Calculated properties

Task: estimate the result of a mean-field microkinetic model on r²SCAN+rVV10//rev-vdW-DF2 (worse than guessing on published processes) for thermal ALD of Co on Co(0001) from Co(iPr-amd)2, then AlH3(N(CH3)3) (doses: 10 Pa for 2 s then 100 Pa for 10 s, with 5 s purges, iPr-amd: N,N'-diisopropylacetamidinate) (remark: this model missed its lab check; the precursor already loosens a ligand as it lands; the model has no sink for the precursor's carbon, so any that stays limits growth; the precursor may be bound too weakly, as this method favours another spin; saturation is unsure, as dense layers rebuild the surface; the cycles deposit an excess of the co-reactant's metal, off the film's composition, with solid AlN favoured; the co-reactant alone keeps depositing its own metal).
Answer: net Co loading per cycle at T = 400 °C 0.68 atoms/nm²

Task: estimate the result of a mean-field microkinetic model on rev-vdW-DF2 (worse than guessing on published processes) for thermal ALD of CoSi₂ on Co/Si-terminated CoSi₂(110) using CoH(PF₃)₄ and then SiH₄ (doses: 10 Pa for 2 s then 100 Pa for 10 s, with 5 s purges) (remark: this model missed its lab check; growth from the precursor alone may be false; some by-products' volatility is assumed; no growth of CoSi2, with solid SiP favoured; that may be false, as this functional puts deposition too far uphill).
Answer: net Co loading per cycle at T = 200 °C 0.00 atoms/nm² and net Si loading per cycle at T = 200 °C 0.0056 atoms/nm²